First-principles data

| Crystal | System | Method | Remark | Maximum force holding the departing fragment back [eV/Å] | Δz of the departing fragment at the maximum restoring force [angstrom] |
|---|---|---|---|---|---|
| amorphous HfO2 with 6.7 OH per 100 Å², then with 6.7 OH per 100 Å² replaced by F | recoil ejection of HfF from the surface, 25.7 eV recoil along the outward surface normal applied to HfF as a unit, bridging ligands included, 4 Hf-O, 2 Hf-F and 1 F-Hf surface bonds, Hf 3.49 Å beneath the topmost atom, 1.19 nm² supercell, T = 0 K, single MD trajectory, fragment taken as the kicked atoms with any ligands carried along, less any that detached | r2SCAN molecular dynamics | a learned potential made the glass | 8.61 | 0.95 |
| β-Si3N4(0001) with 6.0 nm⁻² surface Si–H species and 6.0 nm⁻² NH | recoil ejection of SiH from the surface, SiH given 19.9 eV along the outward surface normal as one unit, bound by 3 Si-N bonds, Si 1.16 Å beneath the top atom, 1.50 nm² cell, T = 0 K, one MD run, leaving fragment counted as the kicked atoms and any ligands that stayed on them, without those that detached | r2SCAN molecular dynamics | may be off, as the trajectory didn't conserve energy well | 9.52 | 1.17 |
| α-Al2O3 (0001) surface after substituting 2 F for O at 5.1 per square nanometre, starting from the bare surface | recoil ejection of AlF from the surface, simulated at 0 K in a 1.37 nm² cell, one trajectory: AlF (2 Al-O and 2 Al-F bonds to the surface, Al 1.15 Å below the highest atom) kicked as a whole along the outward normal with 7.644 eV, the departing fragment being the kicked atoms plus any ligands held on them, less any that have broken away | r2SCAN molecular dynamics | may be off, as the trajectory didn't conserve energy well | 4.81 | 0.82 |